* Ni2Si in Pnma, Os migration by the vacancy mechanism, on Ni's site, paired with a vacancy of Ni, axes b < a < c: r2SCAN Bader atomic charge of osmium in the transition-state configuration -1.30 e, μ(Os) at the transition state 0 Bohr magnetons, relaxation volume at the saddle point 2.0 Å³, shortest Os-Si interatomic distance at the saddle point 2.30 angstrom, shortest Os-Ni interatomic distance at the saddle point 2.56 angstrom
* RhSi in Pnma, No. 62, Os diffusion via vacancies, Rh-site species + V_Rh pair, cell setting with b < a < c: r2SCAN Bader atomic charge of osmium in the transition-state configuration -1.14 e, μ(Os) at the transition state 0 Bohr magnetons, relaxation volume at the saddle point 0.9 Å³, shortest Os-Si interatomic distance at the saddle point 2.20 angstrom, shortest Os-Rh interatomic distance at the saddle point 2.83 angstrom